Simulation summary

[r²SCAN] tetragonal Er1 P1 S4 (I41/acd): P–S nearest-neighbor distance = 2.03 Å, Er–S nearest-neighbor distance = 2.79 Å
[r²SCAN+rVV10] tetragonal Co1 La2 Te1 Zn1 (P4/mmm): Co–Zn nearest-neighbor distance = 2.32 Å, La–Co nearest-neighbor distance = 2.60 Å, La–Te nearest-neighbor distance = 3.48 Å
[r²SCAN+rVV10] RbKSiS3 (C2/m): Si–S nearest-neighbor distance = 2.07 Å, K–S nearest-neighbor distance = 3.13 Å, Rb–S nearest-neighbor distance = 3.32 Å
[r²SCAN+rVV10] Cs2BeHfSe4 (Fddd): Be–Se nearest-neighbor distance = 2.31 Å, Hf–Se nearest-neighbor distance = 2.48 Å, Cs–Se nearest-neighbor distance = 3.63 Å
[r²SCAN] Sc2Hf3Fe2 (C2/m): Hf–Fe nearest-neighbor distance = 2.60 Å, Sc–Fe nearest-neighbor distance = 2.67 Å
[r²SCAN] Ti6SnN (R-3m): Ti–N nearest-neighbor distance = 2.06 Å, Ti–Sn nearest-neighbor distance = 2.85 Å
[r²SCAN+rVV10] monoclinic Ag2 Ca1 Ce1 Cl8 (P2/m): Ag–Cl nearest-neighbor distance = 2.63 Å, Ce–Cl nearest-neighbor distance = 2.63 Å, Ca–Cl nearest-neighbor distance = 2.64 Å
[r²SCAN+rVV10] monoclinic At1 S1 Sr1 (C2/m): smallest sulfur–sulfur separation d_min = 2.14 Å, Sr–S nearest-neighbor distance = 3.00 Å, Sr–At nearest-neighbor distance = 3.39 Å
[r²SCAN+rVV10] monoclinic Br6 Rb1 Tl1 Zn2 (C2/c): Zn–Br nearest-neighbor distance = 2.35 Å, Tl–Br nearest-neighbor distance = 3.29 Å, Rb–Br nearest-neighbor distance = 3.51 Å
[r²SCAN+rVV10] orthorhombic Br3 I2 Ta1 (Pmmn): Ta–Br nearest-neighbor distance = 2.42 Å, Ta–I nearest-neighbor distance = 2.64 Å
[r²SCAN] monoclinic Ga1 Li3 Zn1 (P21/m): smallest zinc–zinc separation d_min = 2.57 Å, smallest lithium–lithium separation d_min = 2.62 Å, Zn–Ga nearest-neighbor distance = 2.62 Å, Li–Zn nearest-neighbor distance = 2.63 Å
[r²SCAN] K3ScOs2O9 (P-3m1): Os–O nearest-neighbor distance = 1.87 Å, Sc–O nearest-neighbor distance = 2.09 Å, K–O nearest-neighbor distance = 2.76 Å
[r²SCAN+rVV10] triclinic C15H16F3NO4 (P-1): H–N nearest-neighbor distance = 1.02 Å, C–H nearest-neighbor distance = 1.08 Å, C–O nearest-neighbor distance = 1.22 Å, C–F nearest-neighbor distance = 1.34 Å, smallest carbon–carbon separation d_min = 1.38 Å
[r²SCAN] cubic F7 Li4 Sc1 (F-43m): Li–F nearest-neighbor distance = 1.81 Å, Sc–F nearest-neighbor distance = 2.03 Å
[r²SCAN] tetragonal Nb1 Ru4 Zr5 (P4/mmm): Zr–Ru nearest-neighbor distance = 2.81 Å, Zr–Nb nearest-neighbor distance = 2.98 Å
[r²SCAN] tetragonal Ag1 Ga2 Y2 (P4/mbm): smallest gallium–gallium separation d_min = 2.62 Å, Ag–Ga nearest-neighbor distance = 2.76 Å, Y–Ga nearest-neighbor distance = 2.96 Å
[r²SCAN] monoclinic Cd1 Na2 S4 Zr1 (P2/m): Zr–S nearest-neighbor distance = 2.58 Å, Cd–S nearest-neighbor distance = 2.66 Å, Na–S nearest-neighbor distance = 2.79 Å
[r²SCAN+rVV10] hexagonal Be1 I1 La2 Ni1 (P-6m2): Ni–Be nearest-neighbor distance = 2.36 Å, La–Ni nearest-neighbor distance = 2.98 Å, La–I nearest-neighbor distance = 3.49 Å
[r²SCAN] orthorhombic B4 C4 V7 (Immm): smallest boron–boron separation d_min = 1.73 Å, V–C nearest-neighbor distance = 1.93 Å, V–B nearest-neighbor distance = 2.18 Å
[r²SCAN+rVV10] Cs3La2US6 (C2/m): U–S nearest-neighbor distance = 2.85 Å, La–S nearest-neighbor distance = 2.91 Å, Cs–S nearest-neighbor distance = 3.50 Å
[r²SCAN] tetragonal Au1 Pd7 Se2 (I4/mmm): Pd–Se nearest-neighbor distance = 2.52 Å, Pd–Au nearest-neighbor distance = 2.83 Å, smallest palladium–palladium separation d_min = 2.83 Å
[r²SCAN+U+rVV10] triclinic Br8 Cu2 K1 Tc1 (P-1): Cu–Br nearest-neighbor distance = 2.36 Å, Tc–Br nearest-neighbor distance = 2.48 Å, K–Br nearest-neighbor distance = 3.22 Å
[r²SCAN] orthorhombic Ag1 F7 Rh1 (Pnma): Rh–F nearest-neighbor distance = 1.81 Å, Ag–F nearest-neighbor distance = 2.02 Å
[r²SCAN+rVV10] orthorhombic Ag1 Br2 Cl1 Li2 (Cmc21): Li–Cl nearest-neighbor distance = 2.33 Å, Li–Br nearest-neighbor distance = 2.50 Å, Ag–Cl nearest-neighbor distance = 2.60 Å
[r²SCAN] tetragonal Al2 Ru3 Sn1 (P4/mmm): Ru–Al nearest-neighbor distance = 2.60 Å, Ru–Sn nearest-neighbor distance = 2.71 Å
[r²SCAN] monoclinic Cd1 O9 Sr3 Ta2 (C2): Ta–O nearest-neighbor distance = 1.90 Å, Cd–O nearest-neighbor distance = 2.22 Å, Sr–O nearest-neighbor distance = 2.48 Å
[r²SCAN] tetragonal Co1 Mg3 Y4 (P4/mmm): Y–Co nearest-neighbor distance = 2.97 Å, Y–Mg nearest-neighbor distance = 3.31 Å
[r²SCAN] monoclinic K3 Na2 O6 Te1 (C2/m): Te–O nearest-neighbor distance = 1.95 Å, Na–O nearest-neighbor distance = 2.43 Å, K–O nearest-neighbor distance = 2.60 Å
[r²SCAN] Sc5Ru4Al (P4/mmm): Sc–Ru nearest-neighbor distance = 2.69 Å, Sc–Al nearest-neighbor distance = 2.96 Å
[r²SCAN] Nd3Os2O10 (C2/m): Os–O nearest-neighbor distance = 1.90 Å, Nd–O nearest-neighbor distance = 2.38 Å
[r²SCAN] Hf3FeRu2 (P4/mmm): Hf–Fe nearest-neighbor distance = 2.74 Å, Hf–Ru nearest-neighbor distance = 2.78 Å
[r²SCAN] monoclinic Ba1 Si1 Zn1 (C2/m): smallest silicon–silicon separation d_min = 2.44 Å, Zn–Si nearest-neighbor distance = 2.76 Å, Ba–Zn nearest-neighbor distance = 3.19 Å